We ran r²SCAN+rVV10 on Co(CO)₃(NO) adsorbed on the clean m-ZrO₂(1̄11) surface (adsorbed as the whole molecule, 0.75 per square nanometre) and found that its shortest O(adsorbate)-Zr(surface) bond length is 2.18 Å, its shortest C(adsorbate)-O(surface) bond length is 1.32 Å, its maximum change in C–O bond length upon adsorption is 0.131 Å, its maximum change in Co–C bond length upon adsorption is 0.107 Å and its maximum change in N–O bond length upon adsorption is 0.063 Å. When Al(CH₃CH(CH₂)CH₃)3* → Al(CH₃CH(CH₂)CH₃)2* + CH₃CH(CH₂)CH₃* at the Al-terminated NiAl (100) surface is calculated with RPBE//rev-vdW-DF2 (remark: the reactant is unbound in this method, so this means little; the top lies below the separated reactants or products), the transition-state energy relative to the adsorbed reactant is -0.03 eV. We ran r²SCAN on Cd dissolved in HfC (hafnium monocarbide) (Fm3̄m, no. 225) (chemical-potential range limited by precipitation of the pure elements or by vacancies forming spontaneously, without other compounds as competing phases) (remark: this method missed its lab check) and found that its activation energy for C-vacancy-mediated diffusion at equilibrium under Hf-rich conditions, referenced to the most stable site is 3.73 eV and its activation energy for C-vacancy-mediated diffusion at equilibrium under C-rich conditions, referenced to the most stable site is 6.30 eV. We ran rev-vdW-DF2//r²SCAN+rVV10 on the reaction O-Sb(OEt)2* + H → O-Sb(OEt)* + EtOH (ligand's removal by a hydrogen atom; following O-H* + Sb(OEt)3 → O-Sb(OEt)2* + EtOH; the grafted Sb is bonded to one O of the surface) on silanol-terminated SiO₂(101) in the α-cristobalite structure, αOH = 4.9 OH/nm² (single silanols only) (in-plane supercell area 1.63 nm²) (remark: not checked against measurements) and found that its ΔE_ads before reaction (negative if bound) is -0.06 eV, its reaction energy with both reactants and products at infinite separation is -0.88 eV, its reaction energy ΔE, separated reactants → separated products, at the most favorable site found is -0.95 eV, its energy of the adsorbed products relative to the separated reactants, before desorption is -1.70 eV and its desorption energy of the volatile product is 0.82 eV. We ran r²SCAN on a Zn atom (neighbours O at 1.87, 1.94, 1.95 and 2.41 Å; nearest metal Zn at 2.58 Å; 2.34 Å from the defect) at an O vacancy (charge +2; the missing O was bonded to 1 In and 3 Zn; nearest metals Zn at 2.2 Å, In at 2.3 Å, Zn at 2.3 Å, Zn at 2.5 Å and Zn at 3.3 Å) in amorphous In-Zn-O with In:Zn = 1:5 (remark: such values missed their lab check; a learned potential made the glass) and found that its nuclear quadrupole coupling constant C_Q of ⁶⁷Zn is 42.0 MHz and its electric field gradient asymmetry parameter is 0.66. When gaseous TaO2F (name: fluorodioxotantalum) is calculated with binary-encounter-Bethe (BEB) theory on G0W0 levels//ωB97X-D3(BJ) (remark: not checked against measurements), the total ionisation cross section σ_ion for 100 eV electrons is 8.95 Å², the total ionisation cross section σ_ion for 200 eV electrons is 7.74 Å², the total ionisation cross section σ_ion for 500 eV electrons is 4.88 Å² and the total ionisation cross section σ_ion for 1000 eV electrons is 3.05 Å². We ran HSE06 at r²SCAN's lattice on N on P's site next to Te on P's site in zinc-blende GaP (F-43m) (charge +1, Cs symmetry, local vibrational mode: the highest of 3, mainly a stretch of Ga-N) and found that its harmonic wavenumber for a supercell of 64 lattice sites with single-k-point sampling is 520 1/cm. When a lone In adatom on an octahedrally coordinated (1T) ZrS₂ monolayer is calculated with transition-state theory on PBEsol with r²SCAN+rVV10's prefactor (remark: the same calculation in r2SCAN+rVV10 missed its lab check on barriers), the surface-diffusion hop rate per path, lowest-barrier direction, 25 °C is 4.3e+09 s⁻¹, the surface-diffusion hop rate per path, lowest-barrier direction, 100 °C is 1.3e+10 s⁻¹ and the surface-diffusion hop rate per path, lowest-barrier direction, 250 °C is 4.8e+10 s⁻¹. When the reaction Al(CH3)3F* → Al(CH3)2F* + CH3* on Pt(111) is calculated with harmonic transition-state theory on RPBE//rev-vdW-DF2 (remark: a bond is so stretched that an adsorbate may be little more than its pieces), the log10 kf(200 °C) in s⁻¹ is 10.6, the log10 kf(300 °C) in s⁻¹ is 10.9, the log10 kf(400 °C) in s⁻¹ is 11.2 and the 300 °C reverse rate constant per site at unit coverages, log10(k/s⁻¹) is 3.2. We ran HSE on Irᵢ in alpha-aluminium oxide (R3̄c, no. 167) (charge 0, spin 1/2, about C1 symmetry, nucleus: O with 3 Al at 1.84 to 1.88 Å and 1 Ir at 2.01 Å, 2.01 Å from the atom with the most spin) (remark: this charge is never the stable one) and found that its isotropic part of the ¹⁷O hyperfine tensor is -27.2 MHz, its uniaxial hyperfine constant b of the oxygen-17 nucleus (A∥ = a + 2b) is -11.0 MHz, its ¹⁷O NQCC is -4.03 MHz, its asymmetry parameter η is 0.25, its net spin within the atom's Voronoi cell is 0.058 electrons and its net s-electron spin within the atom's projector augmented-wave sphere is 0.003 electrons. When the reaction H₂* → 2 H* on Si-terminated tetragonal WSi₂(112) precovered with 12.1 O per nm² (slab cell with a surface area of 1.24 nm²) is calculated with optB88-vdW//rev-vdW-DF2 (remark: not checked against measurements; the surface itself rearranges; the layer rearranges into a higher form than its reference, and a lower one may exist; may include a further rebuilding of the surface; the products may have a lower form, or attract), the reaction energy for separately adsorbed reactants and products is 0.09 eV. We ran LC-ωPBE-D3(BJ)/SMD//B3LYP-D4 on the aqueous cleavage of the Si-O bond of Si(OH)3-OSO2OH (a cluster model of SiO2 in sulfuric acid) by HO2⁻ (keeping its O-O bond) (associative pathway, 3 additional explicit waters, etchant concentration 1 mol/L) (remark: this method missed its lab check; the change with temperature is unreliable) and found that its per-bond log10 TST rate (rate in s⁻¹) for 1 M etchant at T = 80 °C is 5.8. We ran PBEsol on r²SCAN geometries on Bi dissolved in RuAl (ruthenium monoaluminide) (Pm3̄m, no. 221) (chemical-potential range limited by precipitation of the pure elements or by vacancies forming spontaneously, without other compounds as competing phases) (remark: the same calculation in r2SCAN missed its lab check; this route is in doubt) and found that its activation energy for Al-vacancy-mediated diffusion at equilibrium under Ru-rich conditions, referenced to the most stable site is 5.43 eV and its activation energy for Al-vacancy-mediated diffusion at equilibrium under Al-rich conditions, referenced to the most stable site is 8.06 eV. We ran ωB97M-V/SMD//B3LYP-D4 on the intermediate in the aqueous oxidation of the Si-Si bond of SiF-Si across the dimer of a nine-atom cage cut from Si(100) and capped with H (a cluster model of silicon) by HO2⁻ (3 further explicit waters, etchant at 1 mol/L, multistep oxidation; at this point: adduct) and found that its Wiberg index of the scissile Si–Si bond to the leaving group is 0.72, its IAO partial charge of the central Si is 0.77 e, its q_IAO(leaving Si) is -0.10 e and its Si–O Wiberg index for the newly created bond is 0.61. When diffusion of the pair of substitutional Cu and a vacancy on Al sites along the Σ5 (310)[001] symmetric tilt grain boundary in L12 Al3Sc is calculated with r²SCAN (remark: not checked against measurements), the defect segregation energy, E_seg, from the Al₃Sc bulk to the boundary (negative for attraction) is -1.77 eV. When an Al atom (bonded to 1 H at 1.67 Å and 3 O at 1.73 to 1.77 Å; bonded to the added H; 0.4 Å into the amorphous Al2O3 from the interface) at an O vacancy with added H (charge +1; 0.8 Å into the amorphous In3GaZn2O8 from the interface) in a stack of all-amorphous Al₂O₃-on-In₃GaZn₂O₈ stack is calculated with HSE06 ΔSCF (remark: atoms' shifts narrowly missed their lab check; one small model of the interface; the frozen core made Al's shifts 12% off in test molecules), the XPS binding-energy shift of Al 2p from the same atom's defect-free value is 0.54 eV.